With r2SCAN+rVV10, we obtain for a top Zn atom (originally bonded to 5 F) carrying 2 OiPr (the surface has 2 F fewer) on ZnF₂(110) facet (1.65 nm² slab cell) (remark: a state may be metastable) a Bader partial charge on the zinc atom of 1.44 e, a total Bader charge of the ligands of -1.14 e, a Δz of the Zn atom (positive outward) of 0.09 Å, a minimum Zn-surface bond length of 1.99 Å and a number of bonds still linking the Zn atom to the surface of 3.